DFT (r2SCAN) predicts that interstitial Pt in amorphous HfO2 (q = +1, average of the lowest-energy sites of the cells) (remark: this method missed its lab check; a learned potential made the glass) has a d_NN of Pt of 2.06 angstrom.